Calculated properties

Calculations on Fe₁₀NiO₁₆ [C222₁, No. 20] with r2SCAN+U yield a bulk modulus K of 178 GPa.
With r2SCAN+rVV10, we obtain for Nb₅S₂ [I4/mmm, No. 139] a bulk modulus K of 111 GPa.
Calculations on Fe₂O₉W₂ [P2₁/m, No. 11] with r2SCAN yield a bulk modulus K of 107 GPa.
With r2SCAN, we obtain for Ti₂MnC₂H [P4/nmm, No. 129] a bulk modulus K of 191 GPa.